Computed values

[G0W0 with spin-orbit coupling] CsNbSBr₄ (C2): calculated energy band gap = 3.38 eV